Relaxed structures from a DFT study of GeTe (R3m); polar rhombohedral structure, in tension along [10-11]

They can include metastable forms, forms that only their symmetry keeps from distorting, and reference structures, such as a clean host or a free molecule. Many lattices were held, and may come from another functional.

The crystal (GeTe), relaxed in r2SCAN with its tensile strain held at 1% and its other strains free:
{"group": "Cm", "cell": {"a": 7.268, "b": 4.176, "c": 4.451, "beta": 123.43}, "sites": [["Ge", "2a", 0.2324, 0, 0.6944], ["Te", "2a", 0.2676, 0.5, 0.3056]]}

The crystal (GeTe), relaxed in r2SCAN with its tensile strain held at 2.5% and its other strains free:
{"group": "Cm", "cell": {"a": 7.289, "b": 4.155, "c": 4.517, "beta": 123.71}, "sites": [["Ge", "2a", 0.2332, 0, 0.6923], ["Te", "2a", 0.2668, 0.5, 0.3077]]}

The crystal (GeTe), relaxed in r2SCAN with its tensile strain held at 5% and its other strains free:
{"group": "Cm", "cell": {"a": 7.336, "b": 4.118, "c": 4.627, "beta": 124.39}, "sites": [["Ge", "2a", 0.2352, 0, 0.6895], ["Te", "2a", 0.2648, 0.5, 0.3105]]}

The crystal (GeTe), relaxed in r2SCAN with its tensile strain held at 7.5% and its other strains free:
{"group": "Cm", "cell": {"a": 7.399, "b": 4.081, "c": 4.737, "beta": 125.22}, "sites": [["Ge", "2a", 0.2374, 0, 0.6872], ["Te", "2a", 0.2626, 0.5, 0.3128]]}

The crystal (GeTe), relaxed in r2SCAN with its tensile strain held at 10% and its other strains free:
{"group": "Cm", "cell": {"a": 7.468, "b": 4.046, "c": 4.847, "beta": 126.08}, "sites": [["Ge", "2a", 0.2395, 0, 0.6852], ["Te", "2a", 0.2605, 0.5, 0.3148]]}

The crystal (GeTe), relaxed in r2SCAN with its tensile strain held at 12.5% and its other strains free:
{"group": "Cm", "cell": {"a": 7.46, "b": 4.024, "c": 4.958, "beta": 125.92}, "sites": [["Ge", "2a", 0.2384, 0, 0.6806], ["Te", "2a", 0.2616, 0.5, 0.3194]]}

The crystal (GeTe), relaxed in r2SCAN with its tensile strain held at 15% and its other strains free:
{"group": "Cm", "cell": {"a": 7.38, "b": 4.008, "c": 5.068, "beta": 124.78}, "sites": [["Ge", "2a", 0.2355, 0, 0.6753], ["Te", "2a", 0.2645, 0.5, 0.3247]]}

The crystal (GeTe), relaxed in r2SCAN with its tensile strain held at 17.5% and its other strains free:
{"group": "Cm", "cell": {"a": 7.23, "b": 4.005, "c": 5.178, "beta": 122.54}, "sites": [["Ge", "2a", 0.2311, 0, 0.669], ["Te", "2a", 0.2689, 0.5, 0.331]]}

The crystal (GeTe), relaxed in r2SCAN with its tensile strain held at 13.75% and its other strains free:
{"group": "Cm", "cell": {"a": 7.42, "b": 4.016, "c": 5.013, "beta": 125.36}, "sites": [["Ge", "2a", 0.2367, 0, 0.6778], ["Te", "2a", 0.2633, 0.5, 0.3222]]}

The crystal (GeTe), relaxed in PBEsol with its tensile strain held at 1% and its other strains free:
{"group": "Cm", "cell": {"a": 7.232, "b": 4.147, "c": 4.273, "beta": 124.87}, "sites": [["Ge", "2a", 0.24, 0, 0.715], ["Te", "2a", 0.26, 0.5, 0.285]]}

The crystal (GeTe), relaxed in PBEsol with its tensile strain held at 2.5% and its other strains free:
{"group": "Cm", "cell": {"a": 7.274, "b": 4.122, "c": 4.337, "beta": 125.41}, "sites": [["Ge", "2a", 0.2422, 0, 0.7133], ["Te", "2a", 0.2578, 0.5, 0.2867]]}

The crystal (GeTe), relaxed in PBEsol with its tensile strain held at 5% and its other strains free:
{"group": "Cm", "cell": {"a": 7.372, "b": 4.084, "c": 4.442, "beta": 126.57}, "sites": [["Ge", "2a", 0.2475, 0, 0.7126], ["Te", "2a", 0.2525, 0.5, 0.2874]]}

The crystal (GeTe), relaxed in PBEsol with its tensile strain held at 7.5% and its other strains free:
{"group": "Cm", "cell": {"a": 7.452, "b": 4.048, "c": 4.548, "beta": 127.37}, "sites": [["Ge", "2a", 0.249, 0.5, 0.2095], ["Te", "2a", 0.251, 0, 0.7905]]}

The crystal (GeTe), relaxed in PBEsol with its tensile strain held at 10% and its other strains free:
{"group": "Cm", "cell": {"a": 7.528, "b": 4.016, "c": 4.654, "beta": 128.12}, "sites": [["Ge", "2a", 0.2499, 0.5, 0.206], ["Te", "2a", 0.2501, 0, 0.794]]}

The crystal (GeTe), relaxed in PBEsol with its tensile strain held at 12.5% and its other strains free:
{"group": "Cm", "cell": {"a": 7.595, "b": 3.984, "c": 4.76, "beta": 128.77}, "sites": [["Ge", "2a", 0.2497, 0.5, 0.2019], ["Te", "2a", 0.2503, 0, 0.7981]]}

The crystal (GeTe), relaxed in PBEsol with its tensile strain held at 15% and its other strains free:
{"group": "Cm", "cell": {"a": 7.659, "b": 3.956, "c": 4.865, "beta": 129.4}, "sites": [["Ge", "2a", 0.2498, 0, 0.698], ["Te", "2a", 0.2502, 0.5, 0.302]]}

The crystal (GeTe), relaxed in PBEsol with its tensile strain held at 17.5% and its other strains free:
{"group": "Cm", "cell": {"a": 7.725, "b": 3.93, "c": 4.971, "beta": 130.04}, "sites": [["Ge", "2a", 0.25, 0.5, 0.1944], ["Te", "2a", 0.25, 0, 0.8056]]}

The crystal (GeTe), relaxed in PBEsol with its tensile strain held at 20% and its other strains free:
{"group": "Cm", "cell": {"a": 7.787, "b": 3.907, "c": 5.077, "beta": 130.66}, "sites": [["Ge", "2a", 0.25, 0.5, 0.1908], ["Te", "2a", 0.25, 0, 0.8092]]}

The crystal (GeTe), relaxed in PBEsol with its tensile strain held at 22.5% and its other strains free:
{"group": "Cm", "cell": {"a": 7.849, "b": 3.887, "c": 5.183, "beta": 131.29}, "sites": [["Ge", "2a", 0.2499, 0, 0.6873], ["Te", "2a", 0.2501, 0.5, 0.3127]]}

The crystal (GeTe), relaxed in PBEsol with its tensile strain held at 25% and its other strains free:
{"group": "Imm2", "cell": {"a": 3.871, "b": 5.885, "c": 5.288}, "sites": [["Ge", "2a", 0, 0, 0.566], ["Te", "2b", 0, 0.5, 0.434]]}

The crystal (GeTe), relaxed in PBEsol with its tensile strain held at 27.5% and its other strains free:
{"group": "Imm2", "cell": {"a": 3.858, "b": 5.871, "c": 5.394}, "sites": [["Ge", "2b", 0, 0.5, 0.5693], ["Te", "2a", 0, 0, 0.4307]]}

The crystal (GeTe), relaxed in PBEsol with its tensile strain held at 35% and its other strains free:
{"group": "Cm", "cell": {"a": 8.144, "b": 3.836, "c": 5.712, "beta": 134.49}, "sites": [["Ge", "2a", 0.25, 0.5, 0.1714], ["Te", "2a", 0.25, 0, 0.8286]]}

The crystal (GeTe), relaxed in PBEsol with its tensile strain held at 37.5% and its other strains free:
{"group": "Cm", "cell": {"a": 8.198, "b": 3.832, "c": 5.783, "beta": 134.8}, "sites": [["Ge", "2a", 0.0816, 0.5, 0.8316], ["Te", "2a", 0.4184, 0, 0.1684]]}

The crystal (GeTe), relaxed in PBEsol with its tensile strain held at 32.5% and its other strains free:
{"group": "Cm", "cell": {"a": 8.075, "b": 3.841, "c": 5.606, "beta": 133.77}, "sites": [["Ge", "2a", 0.2499, 0.5, 0.1743], ["Te", "2a", 0.2501, 0, 0.8257]]}

The crystal (GeTe), relaxed in PBEsol with its tensile strain held at 30% and its other strains free:
{"group": "Cm", "cell": {"a": 8.014, "b": 3.849, "c": 5.5, "beta": 133.08}, "sites": [["Ge", "2a", 0.2498, 0, 0.6773], ["Te", "2a", 0.2502, 0.5, 0.3227]]}

The crystal (GeTe), relaxed in RPBE with its tensile strain held at 1% and its other strains free:
{"group": "Cm", "cell": {"a": 7.385, "b": 4.246, "c": 4.558, "beta": 123.11}, "sites": [["Ge", "2a", 0.2314, 0, 0.6919], ["Te", "2a", 0.2686, 0.5, 0.3081]]}

The crystal (GeTe), relaxed in RPBE with its tensile strain held at 2.5% and its other strains free:
{"group": "Cm", "cell": {"a": 7.402, "b": 4.231, "c": 4.626, "beta": 123.33}, "sites": [["Ge", "2a", 0.232, 0, 0.6894], ["Te", "2a", 0.268, 0.5, 0.3106]]}

The crystal (GeTe), relaxed in RPBE with its tensile strain held at 5% and its other strains free:
{"group": "Cm", "cell": {"a": 7.431, "b": 4.203, "c": 4.738, "beta": 123.79}, "sites": [["Ge", "2a", 0.2333, 0, 0.6858], ["Te", "2a", 0.2667, 0.5, 0.3142]]}

The crystal (GeTe), relaxed in RPBE with its tensile strain held at 7.5% and its other strains free:
{"group": "Cm", "cell": {"a": 7.468, "b": 4.174, "c": 4.851, "beta": 124.36}, "sites": [["Ge", "2a", 0.2347, 0, 0.6829], ["Te", "2a", 0.2653, 0.5, 0.3171]]}

The crystal (GeTe), relaxed in RPBE with its tensile strain held at 10% and its other strains free:
{"group": "Cm", "cell": {"a": 7.453, "b": 4.155, "c": 4.964, "beta": 124.02}, "sites": [["Ge", "2a", 0.2337, 0, 0.6782], ["Te", "2a", 0.2663, 0.5, 0.3218]]}

The crystal (GeTe), relaxed in RPBE with its tensile strain held at 12.5% and its other strains free:
{"group": "Cm", "cell": {"a": 7.41, "b": 4.141, "c": 5.077, "beta": 123.26}, "sites": [["Ge", "2a", 0.232, 0, 0.6733], ["Te", "2a", 0.268, 0.5, 0.3267]]}

The crystal (GeTe), relaxed in RPBE with its tensile strain held at 8.75% and its other strains free:
{"group": "Cm", "cell": {"a": 7.458, "b": 4.165, "c": 4.908, "beta": 124.12}, "sites": [["Ge", "2a", 0.234, 0, 0.6803], ["Te", "2a", 0.266, 0.5, 0.3197]]}
